Computed values

LDA predicts that orthorhombic perovskite barium titanate (-0.75% equibiaxial strain in (010)) has a m_h* (harmonic average over directions) of 1.208 m₀.
PBE predicts that Cd6S5Se (P3m1) has a heat of formation of -0.65 eV/atom.